First-principles data

[TASK] GaIn3NSb3 (Pm, #6): DOS within ~0.2 eV of EF = 0.083 states/eV per atom
[BEEF-vdW] CaInLaTe3 (Cmcm, #63): hole conductivity effective mass (directional harmonic mean) = 0.675 m_0